PBEsol gives the Σ29 (423)[11-2] symmetric tilt grain boundary in diamond-cubic Si (remark: from thin grains and few k-points, so it can be tenths of an eV off) a highest occupied level relative to the bulk VBM of -0.09 eV and an E_LUL − E_CBM,bulk of 0.26 eV. r2SCAN+rVV10 gives Mo(CO)6 adsorbed on a full inhibitor layer of CF3COOH (bound by CF3COOH → C2OF3* + O* + ½ H2; 3.9 per nm²), less one molecule per cell, on clean Mo(110) (1.54 nm² of surface per supercell) a closest O···Mo contact, O of the molecule to Mo of the surface of 2.78 Å, a precursor Mo height relative to the top of the undisturbed layer (highest heavy atom) of 1.2 Å and a net charge of the adsorbed molecule by Bader charge analysis of 0.01 e. RPBE//r2SCAN+rVV10 predicts that the reaction BH3(g) → BH2* + H* (dissociative adsorption) at the two atoms of one dimer (bare Ge and bare Ge) on clean Si(001) 2×1 surface terminated by two atomic layers of Ge (slab model with a 2.36 nm² lateral cell) (remark: not checked against measurements) has an adsorption energy prior to reaction, negative for binding of -0.84 eV and an E_rxn (product vs. separated reactants) of -0.80 eV. RPBE on rescaled r2SCAN geometries predicts that a free-standing 0.42 nm diameter [100] nanowire of TiSi (Pnma) (6 atoms per repeat, as Ti3Si3) (remark: partly reconstructed from the ideal cut) has a maximum atomic magnetic moment of 0.81 μ_B, a lowest site magnetic moment (largest moment taken as positive) of -0.06 μ_B and a net total of the atom-resolved magnetic moments (6-atom cell) of 1.69 μ_B. PBE0-D3(BJ)//ωB97X-D3(BJ) gives the gas-phase dissociative ionization e⁻ + FeCp(OH) → Fe(OH) + Cp⁺ + 2 e⁻ (remark: not checked against measurements; a ground state's spin is unsure) a thermochemical threshold at 0 K of 11.79 eV. Experiment gives NdGaO3 (Pnma) a band gap of 3.8 eV (single crystal). DD-PBE0 on r2SCAN+rVV10 geometries predicts that orthorhombic perovskite neodymium gallium oxide (remark: 4f levels left out) has a calculated electronic band gap of 5.97 eV. harmonic transition-state theory on RPBE//rev-vdW-DF2 gives the reaction Ni(tmeda)Cl2* → Ni(tmeda)Cl* + Cl* on Ni-terminated δ-Ni2Si(100) (axes b < a < c) (tmeda: tetramethylethylenediamine) (remark: may be bound too weakly, as this method favours another spin) a lg(k_fwd/s⁻¹) at 200 °C of 10.9, a lg(k_fwd/s⁻¹) at 300 °C of 11.3, a lg(k_fwd/s⁻¹) at 400 °C of 11.7, a common logarithm of the rate constant of the back reaction in s⁻¹ per site, at 300 °C and unit coverages of 2.5 and a reactive sticking coefficient at 300 °C (log10) of -0.1. RPBE gives C substituting for Si at the coincidence interface of C54 TiSi2(001) with Si-terminated 3C-SiC(111) (area per solute 0.59 nm², commensurate at 3:7 surface cells, twist angle of 10.7°, in-plane strains of 1.6% and 1% in SiC, lattice axes labelled a < b < c) (remark: the same calculation in r2SCAN missed its lab check; an idealized interface, with no sites tried inside the SiC; includes a transfer of charge that parted faces wouldn't have) a Rice-Wang change in work of separation per solute atom, solute on the SiC fracture surface (negative if embrittling) of 0.89 eV. r2SCAN predicts that an extra Co atom in amorphous SiOCN with 11% H (charge +1, mean over cells) (remark: the glass is a bond-switching model) has a Q_Bader(Co) at the initial minimum of the migration path of 0.71 e, a total spin moment at the initial state (IS) of the hop of 2 μ_B, a nearest-neighbour distance of Co in the initial state of migration of 2.03 Å and a distortion energy of the amorphous matrix in the initial state of migration of 0.93 eV. r2SCAN+rVV10 gives (Zn, Si) co-doped layered hexagonal AlN with 4.17% Zn and 4.17% Si on the cation sites, layers held flat (fully relaxed Al₄₄Zn₂Si₂N₄₈ supercell, one special quasi-random structure) an effective coordination of N atoms of 4.6 and a mean bond length around N of 1.940 Å. harmonic transition-state theory on optB88-vdW//rev-vdW-DF2 gives the reaction dmbd* → CH3C(CH)C(CH2)CH3* + H* on Ru(10-11) (dmbd: 2,3-dimethylbutadiene) (remark: the same calculation in rev-vdW-DF2 missed its lab check on barriers) a lg(k_fwd/s⁻¹) at 200 °C of 9.9, a lg(k_fwd/s⁻¹) at 300 °C of 10.5, a lg(k_fwd/s⁻¹) at 400 °C of 11.0, a common logarithm of the rate constant of the back reaction in s⁻¹ per site, at 300 °C and unit coverages of 6.6 and a reactive sticking coefficient at 300 °C (log10) of 0.0. PBEsol on HSE06 geometries gives the La-H pair (La(Hf)–Hᵢ) in monoclinic hafnium(IV) oxide (charge +1, spin 1/2, about C1 symmetry, nucleus: Hf with 7 O at 2.00 to 2.32 Å, 2.1 Å from the atom with the most spin) a net unpaired spin inside the atomic Voronoi polyhedron of -0.009 electrons.